Computed values

Within transition-state theory on ωB97M-V//r2SCAN+rVV10, the reaction Mo(CO)5* + H2 → Mo(CO)4(H2)* + CO on amorphous HfO2 substrate (OH coverage 6.7 nm⁻²) on which Mo(CO)6 has reacted to give surface-bound Mo(CO)5 and free CO (10 Pa gas pressure, 1.19 nm² cell) (remark: not checked against measurements; one patch of a glass that a learned potential made; the ligand could probably leave far faster unaided) is found to have a Arrhenius activation energy of the reaction from the adsorbed state (250 °C) of 0.99 eV, a log10 of the rate constant of the reaction from the adsorbed state in s⁻¹ (250 °C) of 5.9, a log10 of the reverse rate constant in s⁻¹ (250 °C) of 11.1 and a log10 of the reaction probability per collision (250 °C) of -7.2.

The reaction Zr(NMe2)4 → C8H23N4Zr* + H* (by C-H scission; Zr(NMe2)4 = tetrakis(dimethylamido)zirconium) at a full inhibitor layer of aniline (bound by aniline → C6H6N* + ½ H2; 2.7 per nm²), less one molecule per cell, on bare W(110) slab (10 Pa gas pressure, 1.48 nm² cell) was studied in transition-state theory on optB88-vdW//r2SCAN+rVV10 (remark: not checked against measurements; its electronic state is in doubt; with estimated vibrations), where its Arrhenius activation energy of the reaction from the adsorbed state (250 °C) equals 0.52 eV and its log10 of the rate constant of the reaction from the adsorbed state in s⁻¹ (250 °C) equals 3.0.

Within transition-state theory on rev-vdW-DF2//r2SCAN+rVV10, the reaction C6H5S* + H2O → PhSH + OH* at a full inhibitor layer of benzenethiol (bound by PhSH → C6H5S* + ½ H2; 5.4 per nm²) on bare Cu(111) slab (10 Pa gas pressure, 1.48 nm² cell) (remark: r2SCAN+rVV10 missed its lab check on layers' densities and losses; includes a rearrangement of the surface) is found to have a Arrhenius activation energy of the reaction from the adsorbed state (250 °C) of 0.48 eV and a log10 of the rate constant of the reaction from the adsorbed state in s⁻¹ (250 °C) of 8.7.

Within transition-state theory on rev-vdW-DF2//r2SCAN+rVV10, the reaction [C5H9O2]* + Mo(CO)6 → [C5H9O2]Mo(CO)5* + CO at a full inhibitor layer of pivalic acid (bound by tBuCOOH → C5H9O2* + ½ H2; 3.9 per nm²) on bare TiN(100) slab (10 Pa gas pressure, 1.78 nm² cell) (remark: not checked against measurements; from a constrained structure, not a true saddle; its electronic state is in doubt; the reference layer relaxed to a lower form; with estimated vibrations) is found to have a Arrhenius activation energy of the reaction from the adsorbed state (250 °C) of 5.73 eV and a log10 of the rate constant of the reaction from the adsorbed state in s⁻¹ (250 °C) of -44.6.

The reaction C10H23Si* + H2 → C10H24Si + H* at a full inhibitor layer of (dimethylamino)dimethyl(octyl)silane (bound by SiMe2(nOct)(NMe2) + H* → SiC10H23* + C2H7N; 2.8 per nm²) on amorphous SiO2 film surface with an areal OH density of 4.1/nm² (10 Pa gas pressure, 1.45 nm² cell) was studied in transition-state theory on rev-vdW-DF2//r2SCAN+rVV10 (remark: r2SCAN+rVV10 missed its lab check on layers' densities and losses; crowded by its periodic images; one patch of a glass that a learned potential made; the reference surface relaxed to a lower form; the slab has a lower form), where its Arrhenius activation energy of the reaction from the adsorbed state (250 °C) equals 2.31 eV, its log10 of the rate constant of the reaction from the adsorbed state in s⁻¹ (250 °C) equals -11.3, its log10 of the reverse rate constant in s⁻¹ (250 °C) equals -1.6 and its log10 of the reaction probability per collision (250 °C) equals -25.7.

Within transition-state theory on HSE06-D3(BJ)//r2SCAN+rVV10, the reaction O-H* + MoO2Cl2 → O-MoO2Cl* + HCl at a full inhibitor layer of 3-hexyne (bound by hexyne + H* → C6H11*; 2.8 per nm²), less one molecule per cell, on wurtzite-type CoO(0001) surface with a bridging OH coverage of 5.7 nm⁻² (model of the native oxide of Co) (10 Pa gas pressure, 1.40 nm² cell) (remark: not checked against measurements; with estimated vibrations) is found to have a Arrhenius activation energy of the reaction from the adsorbed state (400 °C) of 0.79 eV, a log10 of the rate constant of the reaction from the adsorbed state in s⁻¹ (400 °C) of 6.5 and a log10 of the reaction probability per collision (400 °C) of 0.0.

The reaction Ru(tmm)(CO)3 → Ru(tmm)(CO)2* + CO* (Ru(tmm)(CO)3 = tricarbonyl(trimethylenemethane)ruthenium) at a full inhibitor layer of p-toluidine (bound by toluidine → C7H8N* + ½ H2; 1.9 per nm²), less one molecule per cell, on bare Ru(0001) slab (10 Pa gas pressure, 1.57 nm² cell) was studied in transition-state theory on optB88-vdW//r2SCAN+rVV10 (remark: not checked against measurements; an unconfirmed saddle; with estimated vibrations), where its Arrhenius activation energy of the reaction from the adsorbed state (250 °C) equals 0.51 eV, its log10 of the rate constant of the reaction from the adsorbed state in s⁻¹ (250 °C) equals 8.1, its log10 of the reverse rate constant in s⁻¹ (250 °C) equals 6.1 and its log10 of the forward rate per site in s⁻¹, ignoring the reverse reaction (250 °C) equals 4.2.

The reaction O-H* + MoO2Cl2 → O-MoO2Cl* + HCl at a full inhibitor layer of trimethoxy(phenyl)silane (bound by SiPh(OMe)3 + H* → SiC8H11O2* + CH4O; 1.8 per nm²) on amorphous Al2O3 film surface with an areal OH density of 7.2/nm² (10 Pa gas pressure, 1.11 nm² cell) was studied in transition-state theory on ωB97M-V//r2SCAN+rVV10 (remark: not checked against measurements; one patch of a glass that a learned potential made; the slab has a lower form; with estimated vibrations), where its Arrhenius activation energy of the reaction from the adsorbed state (400 °C) equals 0.77 eV, its log10 of the rate constant of the reaction from the adsorbed state in s⁻¹ (400 °C) equals 7.4, its log10 of the reverse rate constant in s⁻¹ (400 °C) equals 12.1 and its log10 of the reaction probability per collision (400 °C) equals -4.8.

The reaction O-H* + Ru(EtCp)2 → O-Ru(EtCp)* + EtCpH (Ru(EtCp)2 = bis(ethylcyclopentadienyl)ruthenium) at a full inhibitor layer of butanethiol (bound by BuSH + OH* → C4H9S* + H2O; 5.5 per nm²), less one molecule per cell, on wurtzite ZnO(0001) surface hydroxylated with 5.6 OH/nm² at bridging sites (10 Pa gas pressure, 1.44 nm² cell) was studied in transition-state theory on optB88-vdW//r2SCAN+rVV10 (remark: not checked against measurements; from a constrained structure, not a true saddle; the polar slab has an unscreened field; with estimated vibrations), where its Arrhenius activation energy of the reaction from the adsorbed state (250 °C) equals 4.53 eV, its log10 of the rate constant of the reaction from the adsorbed state in s⁻¹ (250 °C) equals -30.7 and its log10 of the reaction probability per collision (250 °C) equals -42.6.

The reaction O-H* + MoO2Cl2 → O-MoO2Cl* + HCl at a full inhibitor layer of acetic acid (bound by AcOH + OH* → C2H3O2* + H2O; 4.1 per nm²), less one molecule per cell, on amorphous MoO3 surface bearing 4.1 OH groups per square nanometer, a model of the native oxide on Mo metal (10 Pa gas pressure, 1.46 nm² cell) was studied in transition-state theory on HSE06-D3(BJ)//r2SCAN+rVV10 (remark: not checked against measurements; a structure isn't fully relaxed; from a constrained structure, not a true saddle; one patch of a glass that a learned potential made; the reference layer relaxed to a lower form; with estimated vibrations), where its Arrhenius activation energy of the reaction from the adsorbed state (400 °C) equals 0.32 eV, its log10 of the rate constant of the reaction from the adsorbed state in s⁻¹ (400 °C) equals 10.8 and its log10 of the reaction probability per collision (400 °C) equals -2.5.

Within transition-state theory on optB88-vdW//r2SCAN+rVV10, the reaction Ru(cymene)(chd·H)* + H2 → Ru(chd·H)(H2)* + cymene (with the co-reactant's H-H bond parted) on amorphous Si3N4 with 4.3 NH2 and 4.3 NH per nm², carrying the product of N-H* + Ru(cymene)(chd) → N-Ru(cymene)(chd·H)* (1.16 nm² cell, gas at 10 Pa) (remark: not checked against measurements; a lower path may exist; crowded by its periodic images; its edge-sharing tetrahedra may be unusually reactive; one patch of a glass that a learned potential made; the reference surface relaxed to a lower form; the saddle covers only part of the step; the slab has a lower form; the surface rearranged as it relaxed; with estimated vibrations) is found to have a Arrhenius activation energy of the reaction from the adsorbed state (250 °C) of 0.89 eV, a log10 of the rate constant of the reaction from the adsorbed state in s⁻¹ (250 °C) of 2.9, a log10 of the reverse rate constant in s⁻¹ (250 °C) of 1.7 and a log10 of the reaction probability per collision (250 °C) of -10.5.